Simulation summary

Compound; Space group; System; Functional; High-frequency dielectric constant used as input to AMSET
SbAsTe3; C2/m; -; perturbation theory (r2SCAN); 33.8
ZnInPSe; R3m; -; perturbation theory (r2SCAN); 8.0
barium indium tantalate (Ba2InTaO6); Fm-3m; -; perturbation theory (r2SCAN); 4.3
strontium titanium nitride (Sr4TiN4); P-1; -; perturbation theory (r2SCAN); 5.8
Sr5As2P6; C2/m; temperature: 600, bands: hse06, carriers: holes, doping: 19; perturbation theory (r2SCAN); 8.6
lutetium tungsten oxide (Lu2WO6); P2/c; -; perturbation theory (r2SCAN); 4.7
KMgBO3; P213; -; perturbation theory (r2SCAN); 2.4
lithium magnesium gallium selenide (LiMg2GaSe4); Pmn21; temperature: 900, bands: hse06, carriers: holes, doping: 19; perturbation theory (r2SCAN); 4.7